Computed values

Within HSE06@PBE, a nanosheet of ordered GeS0.5Se0.5 is found to have a calculated E_g of 1.50 eV.
As4MoNb (P2/m, monoclinic) was studied in revTPSS, where its calculated E_g equals 0.00 eV.
Within hybrid DFT (HSE06), AlGaS3 (Pmm2, orthorhombic) (on the lattice of AlGaSe3) is found to have a calculated E_g of 2.59 eV.
Experiment gives unstrained CoFe (phase not stated) a band gap of 0 eV (metallic, no gap). B2 CoFe (Pm-3m, cubic) (-0.8% uniaxial strain along [001]) was studied in HSE12s, where its calculated E_g equals 0.00 eV.